Computed values

low-density a-InGaZnO4 (ρ = 4.75 g/cm³), O atom (bonded to 2 In and 2 Zn; to 2 In and 1 Zn without the defect; 2.86 Å from the defect) at interstitial H (charge -1; as H on metal; nearest metals In at 1.7 Å, In at 3.0 Å, Ga at 3.2 Å, In at 3.3 Å and Zn at 3.6 Å); LAK on r2SCAN geometries (remark: such values missed their lab check; a learned potential made the glass; usually not the lowest form at this charge); ¹⁷O C_Q 4.66 MHz
amorphous In-Ga-Zn-O (In:Ga:Zn = 10:1:1), O atom (bonded to 3 In and 1 Ga at 1.89 to 2.23 Å), defect-free, melt-quenched sample 2; HSE06 on r2SCAN geometries (remark: such values missed their lab check; a learned potential made the glass; the sign means little, as η is near 1); ¹⁷O C_Q -1.69 MHz
amorphous In-Ga-Zn-O (In:Ga:Zn = 2:1:1), O atom (bonded to 1 In and 4 Zn; 3.73 Å from the defect) at an O vacancy (charge 0; the missing O was bonded to 2 In and 1 Ga; nearest metals Ga at 1.6 Å, In at 1.9 Å, In at 2.6 Å, Zn at 2.7 Å and Zn at 2.9 Å); LAK on r2SCAN geometries (remark: such values missed their lab check; a learned potential made the glass); ¹⁷O C_Q 1.31 MHz
amorphous In-Ga-Zn oxide (In:Ga:Zn = 1:4:1), O atom (bonded to 1 In and 3 Ga; to 1 In and 2 Ga without the defect; 3.47 Å from the defect) at an O vacancy (charge +2; the missing O was bonded to 1 In and 2 Ga; nearest metals Ga at 2.4 Å, In at 2.5 Å, Ga at 2.9 Å, Ga at 2.9 Å and Ga at 3.3 Å); r2SCAN (remark: such values missed their lab check; a learned potential made the glass); ¹⁷O C_Q 3.16 MHz; electric-field-gradient (EFG) asymmetry η 0.71
amorphous InZnO_x (In/Zn = 5/1), O atom (bonded to 3 In at 1.99 to 2.11 Å), defect-free, melt-quenched sample 1; r2SCAN (remark: such values missed their lab check; a learned potential made the glass); ¹⁷O C_Q 4.71 MHz; electric-field-gradient (EFG) asymmetry η 0.11
amorphous In-Ga-Zn-O (In:Ga:Zn = 4:2:3), O atom (bonded to 3 In and 1 Zn at 2.05 to 2.26 Å), defect-free, melt-quenched sample 1; LAK on r2SCAN geometries (remark: such values missed their lab check; a learned potential made the glass); ¹⁷O C_Q -2.23 MHz
amorphous In-Ga-Zn oxide (In:Ga:Zn = 2:1:2), O atom (bonded to 1 In, 1 Ga and 1 Zn; 2.60 Å from the defect) at interstitial H (charge -1; as a hydroxyl; nearest metals Zn at 2.6 Å, In at 2.7 Å, In at 2.7 Å, Zn at 2.9 Å and In at 2.9 Å); LAK on r2SCAN geometries (remark: such values missed their lab check; a learned potential made the glass; it may ionize in a larger cell; metals trap two of the electrons, and in HSE06 such forms are almost never as stable as charge +1); ¹⁷O C_Q 4.43 MHz
amorphous In-Ga-Zn-O (In:Ga:Zn = 5:1:3), O atom (bonded to 1 In, 1 Ga and 2 Zn at 1.86 to 2.35 Å) (the lower in coupling of 2 such), defect-free, melt-quenched sample 1; LAK on r2SCAN geometries (remark: such values missed their lab check; a learned potential made the glass); ¹⁷O C_Q -1.35 MHz
amorphous InZnO_x (In/Zn = 1/3), O atom (bonded to 3 In and 1 Zn; 3.97 Å from the defect) at interstitial H (charge -1; as H on metal; nearest metals Zn at 1.6 Å, Zn at 1.7 Å, In at 2.7 Å, Zn at 2.7 Å and In at 2.8 Å); HSE06 on r2SCAN geometries (remark: such values missed their lab check; a learned potential made the glass; usually not the lowest form at this charge); ¹⁷O C_Q 3.98 MHz
amorphous In-Ga-Zn oxide (In:Ga:Zn = 1:3:2), O atom (bonded to 2 Ga and 1 Zn at 1.86 to 2.04 Å), defect-free, quenched sample 1; HSE06 on r2SCAN geometries (remark: such values missed their lab check; a learned potential made the glass); ¹⁷O C_Q -3.53 MHz
In2O3 (amorphous), O atom (bonded to 5 In; to 4 In without the defect; 2.83 Å from the defect) at an O vacancy (charge +2; the missing O was bonded to 4 In; nearest metals In at 2.1 Å, In at 2.2 Å, In at 2.3 Å, In at 2.7 Å and In at 3.5 Å); LAK on r2SCAN geometries (remark: such values missed their lab check; a learned potential made the glass; the structure isn't a minimum in HSE06; includes a lasting rearrangement of the glass); ¹⁷O C_Q -1.49 MHz
amorphous In-Ga-Zn oxide (In:Ga:Zn = 1:3:6), O atom (bonded to 2 Ga and 2 Zn; 2.94 Å from the defect) at interstitial H (charge -1; as H on metal; nearest metals Zn at 1.6 Å, Zn at 1.7 Å, Ga at 2.3 Å, Zn at 2.8 Å and In at 3.1 Å); HSE06 on r2SCAN geometries (remark: such values missed their lab check; a learned potential made the glass; usually not the lowest form at this charge); ¹⁷O C_Q 3.04 MHz
amorphous In-Ga-Zn-O (In:Ga:Zn = 3:1:2), O atom (bonded to 3 In and 1 Zn; 3.71 Å from the defect) at an O vacancy holding two H (charge +2; as one H on metal and a hydroxyl; the missing O was bonded to 4 In; nearest metals In at 2.0 Å, In at 2.2 Å, In at 2.3 Å, In at 2.5 Å and Ga at 3.5 Å); r2SCAN (remark: such values missed their lab check; a learned potential made the glass; includes a lasting rearrangement of the glass); ¹⁷O C_Q -1.66 MHz; electric-field-gradient (EFG) asymmetry η 0.72
amorphous In-Ga-Zn oxide (In:Ga:Zn = 2:2:1), O atom (bonded to 2 In and 1 Ga at 2.00 to 2.12 Å), defect-free, quenched sample 6; HSE06 on r2SCAN geometries (remark: such values missed their lab check; a learned potential made the glass); ¹⁷O C_Q 3.64 MHz